Calculated properties

At the HSE12s level, ZnHg2STe2 [P3m1] shows a theoretical VBM–CBM gap of 0.2 eV.
According to DD-r2SCANH, YScO4 [Cm] (-1% biaxial strain in the (001) plane) has a theoretical VBM–CBM gap of 6.2 eV.
According to SOGGA11, TaCoPtAl5 [Pmm2] has a theoretical VBM–CBM gap of 0.0 eV.
At the HSE06+D3(BJ) level, C20H17N3O3 [P1] shows a theoretical VBM–CBM gap of 4.1 eV.